Task: estimate the r²SCAN+rVV10//rev-vdW-DF2 result for the reaction Ru(MeCp)2* + O* → Ru(cyclo[C(CH2)CHCHCHCH])(MeCp)* + OH* on Ru(0001) (remark: the same calculation in rev-vdW-DF2 missed its lab check).
Answer: transition-state energy relative to the separately adsorbed reactants 1.54 eV

Task: estimate the r²SCAN+rVV10//rev-vdW-DF2 result for the reaction (CH3)3CN* + O* → CH3C(CH2)(CH3)N* + OH* on Mo(111) (remark: the same calculation in rev-vdW-DF2 missed its lab check).
Answer: transition-state energy relative to the separately adsorbed reactants 1.04 eV